We ran DFT (PBEsol) on sphalerite zinc selenide (under uniaxial strain of +1.5% in the [111] direction) and found that its strain energy per atom is 1.436 meV/atom and its uniaxial stress (tension positive) is 1.471 GPa.

When hexagonal WPt5 (space group P-62m, No. 189) (uniaxial [1-100] strain of +3%, laterally clamped) is calculated with SevenNet-0 (machine-learned potential), the strain energy per atom is 13.57 meV/atom and the uniaxial stress (tension positive) is 8.550 GPa.